crystal; system; theory; remark; Ru 3d5/2 binding energy (referenced to the Fermi level, calibrated to one measured line) [eV]; EB(Ru 3d5/2) − EB(substrate Ru 3d5/2) [eV]
Ru(0001)-p(2×2)-O (θ = 1/4, hcp sites); "surface Ru atom (bonded to O and 9 Ru, and to Cl of the adsorbate; 1.1 Å below the adsorbate-free surface's top heavy atom; one of 2 alike) beside reacted HCl (split into Cl (on Ru) and H (on Ru)), coverage 0.99 per nm²"; RPBE ΔSCF on r2SCAN+rVV10 geometries; other products may be lower; 280.11; 0.11